DFT results

formula & case & theory & remark & (+1/-1) charge transition level above the VBM of amorphous Al$_2$O$_3$ [eV] & (+1/-1) charge transition level below the CBM of amorphous Al$_2$O$_3$ [eV] & (+1/-1) charge transition level above the VBM of amorphous SiO$_2$ [eV] & (+1/-1) charge transition level below the CBM of amorphous SiO$_2$ [eV] \\
\hline
Al-site Si near the a-Al$_2$O$_3$/a-SiO$_2$ interface & a-Al$_2$O$_3$ side, 0.1 Å from interface 2, site with 4 O nearest neighbors & HSE06 & one site in one model; includes a wider rearrangement of the stack; not converged with the cell's size; this method missed its lab check & 4.44 & 1.00 & 4.92 & 2.55 \\